{"formula": "PbMgIn₄Te₄I₄", "sg": "P3m1", "case": "hydrogen at an interstitial site", "xc": "r²SCAN+rVV10, against HSE06's band edges", "EC − ED [eV]": 0.91, "acceptor level above the VBM [eV]": 0.60, "deepest defect energy level (above the VBM or below the CBM, whichever is closer) [eV]": 0.60, "E_f(H_i⁺, EF = E_VBM) [eV]": 1.08}